Simulation summary

Calculations on a Cl atom (bonded to Ti) of intact adsorbed TiCl4 on bare monoclinic HfO2(-111) (coverage 0.76 per nm²) with r²SCAN ΔSCF on r²SCAN+rVV10 geometries (remark: its lab check passed, but had no case like this) yield a BE(Cl 2p3/2) relative to E_vac of the surface prior to adsorption (single-line experimental calibration) of 204.34 eV.
Calculations on a Cl atom (bonded to Al of the surface) of adsorbed atomic Cl on bare (111)-oriented aluminum surface (surface coverage 0.91 nm⁻²) with r²SCAN ΔSCF on r²SCAN+rVV10 geometries (remark: its lab check passed, but had no case like this) yield a Cl 2p3/2 core-electron binding energy (CEBE) from EF on a scale anchored to one measured line of 198.12 eV.
With RPBE ΔSCF on r²SCAN+rVV10 geometries, we obtain for a Cl atom (bonded to Ta; Cl-Ta 2.34 Å) of intact adsorbed TaCl5 on O-covered Ir(111) (0.25 ML, fcc sites, 2×2) (surface coverage 0.98 nm⁻²) (remark: its lab check passed, but had no case like this; at best metastable, as a reacted form is lower; a bond of the surface opens) a Cl 2p3/2 core-electron binding energy (CEBE) from EF on a scale anchored to one measured line of 197.60 eV.
Calculations on a Cl atom (bonded to Si of the surface) of reacted BCl3 (split into BCl2HO (with OH from the slab, with no bond to the surface) and Cl (on Si)) on silicon (100) surface (2×1) whose dimers each carry one hydrogen atom and one OH group, with all the groups on the same side of the row (surface coverage 0.85 nm⁻²) with HSE06 ΔSCF on r²SCAN+rVV10 geometries (remark: its lab check passed, but had no case like this; other products may be lower) yield a BE(Cl 2p3/2) relative to E_vac of the surface prior to adsorption (single-line experimental calibration) of 203.61 eV.
Calculations on a Cl atom (bonded to Al) of intact adsorbed AlCl3 on α-cristobalite SiO2(101) with 4.9 single silanols per nm² (coverage 0.61 per nm²) with PBEsol ΔSCF on r²SCAN+rVV10 geometries (remark: its lab check passed, but had no case like this) yield a BE(Cl 2p3/2) relative to E_vac of the surface prior to adsorption (single-line experimental calibration) of 204.76 eV.
With RPBE ΔSCF on r²SCAN+rVV10 geometries, we obtain for a Cl atom (in BCl2; bonded to B, and to Ru of the surface; one of 2 alike) of reacted BCl3 (split into BCl2 (on Ru) and Cl (on Al and Ru)) on bare RuAl(110) (coverage 1.00 per nm²) (remark: its lab check passed, but had no case like this; other products may be lower) a Cl 2p3/2 core-electron binding energy (CEBE) from EF on a scale anchored to one measured line of 199.23 eV.
With RPBE ΔSCF on r²SCAN+rVV10 geometries, we obtain for a Cl atom (bonded to 3 Ru of the surface; one of 2 alike) of reacted GeCl4 (split into Cl2Ge (on O and Ru) and 2 × Cl (on Ru)) on (2×2)-O/Ru(0001) (0.25 ML, hcp hollow) (surface coverage 0.99 nm⁻²) (remark: its lab check passed, but had no case like this; other products may be lower) a Cl 2p3/2 core-electron binding energy (CEBE) from EF on a scale anchored to one measured line of 198.52 eV.
Calculations on a Cl atom (bonded to Mo; accepting an H bond from O) of intact adsorbed MoOCl4 on hydroxylated α-Al₂O₃(0001) slab carrying 15.3 bridging OH groups per square nanometer of surface (surface coverage 0.73 nm⁻²) with HSE06 ΔSCF on r²SCAN+rVV10 geometries (remark: its lab check passed, but had no case like this; a bond of the surface opens; less sure, as electrons probably drifted into a level that the hole pulls down) yield a BE(Cl 2p3/2) relative to E_vac of the surface prior to adsorption (single-line experimental calibration) of 202.38 eV.
Calculations on a Cl atom (bonded to Zr; accepting an H bond from N; one of 3 alike) of intact adsorbed ZrCl4 on β-Si₃N₄(0001) (6.0 NH₂/nm², 6.0 NH/nm²) (surface coverage 0.67 nm⁻²) with r²SCAN ΔSCF on r²SCAN+rVV10 geometries (remark: its lab check passed, but had no case like this) yield a BE(Cl 2p3/2) relative to E_vac of the surface prior to adsorption (single-line experimental calibration) of 203.42 eV.
With RPBE ΔSCF on r²SCAN+rVV10 geometries, we obtain for a Cl atom (bonded to Mo, and to Mo of the surface; one of 2 alike) of intact adsorbed MoCl5 on bare (110)-oriented molybdenum surface (surface coverage 0.89 nm⁻²) (remark: its lab check passed, but had no case like this; may be in another magnetic state; at best metastable, as a reacted form is lower) a Cl 2p3/2 core-electron binding energy (CEBE) from EF on a scale anchored to one measured line of 198.66 eV.